Meep, on r²SCAN+rVV10 with the gap of G₀W₀@r²SCAN gives Bi2OF4 [C2/c] (gap: G0W0, wavelength: 193, period: 100, width: 30, height: 150) a polarization extinction ratio (PER) of the wire grid at 193 nm of 0.4 dB and a 193 nm transmittance as a wire-grid polarizer of 94 %. Meep, on r²SCAN+rVV10 with the gap of HSE06 predicts that Cs2Bi8Se13 [P21/m] has a polarization extinction ratio (PER) of the wire grid at 193 nm of 6.5 dB and a 193 nm transmittance as a wire-grid polarizer of 19 %. Meep, on r²SCAN+U with the gap of HSE06 predicts that V2(SO4)3 [R-3] has a polarization extinction ratio (PER) of the wire grid at 193 nm of 5.2 dB and a 193 nm transmittance as a wire-grid polarizer of 69 %. Meep, on r²SCAN gives Pr3Ni4Si4 [Immm] (gap: HSE06, wavelength: 193, period: 100, width: 30, height: 150) a polarization extinction ratio (PER) of the wire grid at 193 nm of 22.1 dB and a 193 nm transmittance as a wire-grid polarizer of 30 %. Meep, on r²SCAN with the gap of HSE06 predicts that MgTe [F-43m] has a polarization extinction ratio (PER) of the wire grid at 193 nm of 27.7 dB and a 193 nm transmittance as a wire-grid polarizer of 28 %. Meep, on r²SCAN predicts that Fe5Ir [Cmmm] has a polarization extinction ratio (PER) of the wire grid at 193 nm of 13.2 dB and a 193 nm transmittance as a wire-grid polarizer of 27 %. Meep, on PBEsol gives ScRu3Al2 [P-3m1] (gap: HSE06, wavelength: 193, period: 100, width: 30, height: 150) a polarization extinction ratio (PER) of the wire grid at 193 nm of 17.7 dB and a 193 nm transmittance as a wire-grid polarizer of 29 %. Meep, on r²SCAN+rVV10 gives ullmannite-type PdSbS [P213] a polarization extinction ratio (PER) of the wire grid at 193 nm of 20.6 dB and a 193 nm transmittance as a wire-grid polarizer of 27 %. Meep, on r²SCAN predicts that Gd4SiS3 [I4/mmm] has a polarization extinction ratio (PER) of the wire grid at 193 nm of 28.8 dB and a 193 nm transmittance as a wire-grid polarizer of 27 %. Meep, on r²SCAN with the gap of HSE06 gives Ca2SnO4 [Pbam] a polarization extinction ratio (PER) of the wire grid at 193 nm of 7.4 dB and a 193 nm transmittance as a wire-grid polarizer of 63 %. an index that was given by hand gives Y2Mn2Ni15 [R-3m] (gap: HSE06, wavelength: 193, period: 100, width: 30, height: 150) (remark: with an index that was given by hand) a polarization extinction ratio (PER) of the wire grid at 193 nm of 13.9 dB, a 193 nm transmittance as a wire-grid polarizer of 26 %, a film RI at 193 nm of 1.25 and a thin-film extinction coefficient (k) at λ = 193 nm of 1.75. Meep, on r²SCAN predicts that cubic SrNiO3 has a polarization extinction ratio (PER) of the wire grid at 193 nm of 2.3 dB and a 193 nm transmittance as a wire-grid polarizer of 47 %. Meep, on r²SCAN+U with the gap of HSE06 predicts that Y3CuO6 [P-1] has a polarization extinction ratio (PER) of the wire grid at 193 nm of 3.8 dB and a 193 nm transmittance as a wire-grid polarizer of 71 %. Meep, on r²SCAN gives Li2Ag5Ga [Pbam] a polarization extinction ratio (PER) of the wire grid at 193 nm of 5.6 dB and a 193 nm transmittance as a wire-grid polarizer of 18 %. Meep, on r²SCAN+U with the gap of HSE06 gives ZnNiGeO4 [P4122] a polarization extinction ratio (PER) of the wire grid at 193 nm of 12.3 dB and a 193 nm transmittance as a wire-grid polarizer of 50 %. Meep, on r²SCAN gives pyrite-type CuS2 a polarization extinction ratio (PER) of the wire grid at 193 nm of 37.1 dB and a 193 nm transmittance as a wire-grid polarizer of 22 %.